First-principles data

We ran r2SCAN on the point defect Pb_Mo in WC-type MoC (1 in 18) and found that its a is 2.943 Å, its unit-cell parameter c is 2.832 Å, its mean distance between the dopant and its 6 nearest neighbours is 2.406 Å and its relative variation of the volume per atom is 2.323 %.
We ran HSE06+D3 on the zirconium tin selenide ZrSn3Se8 (P2/m, No. 10) and found that its a is 9.072 Å, its cell length b is 3.797 Å, its unit-cell parameter c is 9.286 Å, its volumetric mass density is 5.607 g/cm³, its mean nearest-neighbour distance is 2.686 Å and its β angle of the conventional unit cell is 92.34 °.